First-principles data

formula & method & remark & Br-Si distance in the transition state (breaking bond) [Å] & magnitude of the transition state's imaginary frequency (rigid slab) [cm-1] & net Bader charge on the adsorbate in the transition state [e] & zero-point correction to the forward barrier [eV] \\
\hline
SiBrI$_2$(ads) → SiI$_2$(ads) + Br(ads) on Si-terminated C54-phase TiSi$_2$(111) & rev-vdW-DF2 & - & 3.00 & 37 & -0.71 & -0.01 \\
elementary step SiBr$_3$* + * → SiBr$_2$* + Br* on Mo(110) & rev-vdW-DF2 & the saddle is mainly another motion than the bond's breaking; further bonds break past the saddle & 2.71 & 64 & -0.83 & -0.01 \\